First-principles data

Within DFT-PBEsol, a neutral Vac_Ir center in cubic MoIr3 in Pm-3m, no. 221 (supercell of 32 atoms) is found to have an average displacement of first-nearest-neighbor atoms away from the defect site of -0.040 Å and a greatest distance moved by any host atom of 0.117 Å.
Within DFT (r2SCAN), Al substituting for Zn (site 2 of 2) in SrCaZn4P4 in P-1 (1 in 12) is found to have a unit cell dimension a of 4.062 Å, a lattice parameter b of 7.056 Å, a c lattice constant of 8.014 Å, a ⟨d⟩ from the doped site to its 4 NNs of 2.393 Å and a relative change in volume per atom of 0.291 %.
Within DFT-PBE, the (001) surface of orthorhombic ordered Hf0.2Ti0.8N in Immm, no. 71 (7.6 Å thick layer) is found to have a vacuum work function of 3.04 eV.
FePd in R-3m was studied in DFT (LDA), where its DOS within ~0.4 eV of EF equals 1.011 states/eV per atom, its DOS spin polarization near EF equals -63.90 % and its maximum spin magnetic moment on a single atom equals 2.904 Bohr magnetons. Experimentally, FePd (P4/mmm) has an ordered moment of 2.9 μB (for Fe, neutron diffraction).
Within DFT-PBE, a Cl_S center (site 3 of 5) in monoclinic ordered Cd0.8Hg0.2S in Cm, no. 8 (on 1 of 15 sublattice sites) (remark: doubtful) is found to have a net μ_spin per cell of 0.451 Bohr magnetons and a maximum spin magnetic moment on a single atom of 0.029 Bohr magnetons.
The (010) surface of orthorhombic ordered NiGe0.5Si0.5 in Pmc2_1, no. 26 (11.2 Å thick layer) was studied in DFT-PBEsol, where its mean nearest-neighbor separation equals 2.281 Å, its vertical distance between the film's topmost and bottommost nuclei equals 9.800 Å and its closest atom–atom distance equals 2.216 Å.
Within DFT-PBEsol, the (001) surface of FeAs4 in C2/c (8.9 Å film) (remark: doubtful) is found to have a specific surface energy of 0.78 J/m^2.
SnGe2CSi8 in C2 was studied in DFT-PBE (remark: doubtful: it includes the strain energy of another functional's geometry), where its formation energy per atom equals 0.19 eV per atom.
orthorhombic TiMoSi4 in F222, no. 22 was studied in PW91, where its DOS within ~0.2 eV of EF equals 0.357 states/eV per atom.
Within PET-OMat-S (machine-learned potential), P substituting for Ge (site 9 of 15) in SnGe15 in Cm (1 in 30) is found to have a substitution energy E_sub of 0.22 eV.
Within DFT (r2SCAN), tetragonal ordered Sn0.25Si0.75 in I-42d, no. 122 (remark: doubtful: it includes the strain energy of another functional's geometry) is found to have an enthalpy of mixing ΔH_mix with respect to pure I41/amd tin and I41/amd silicon of 111.4 meV per atom.
The (010) surface of orthorhombic Ta2O5 in Cmmm, no. 65 (13.1 Å thick layer) was studied in DFT-PBEsol, where its EA equals 4.80 eV. In the lab, Ta2O5 (phase not stated) shows an electron affinity of 3.3 eV.